Computed values

## gas-phase bond fission of SiCl2BrI yielding SiCl2I + Br
B2GP-PLYP-D3(BJ)//ωB97X-D3(BJ) results
remark: not checked against measurements
ΔE_diss(0 K): 3.74 eV